Simulation summary

Sc$_{2}$CaO$_{4}$ [Pnma], calcium diffusion via vacancies, ion charge: 2, path: the easiest by r2SCAN on a learned potential's paths -> E$_{mig}$ 0.82 eV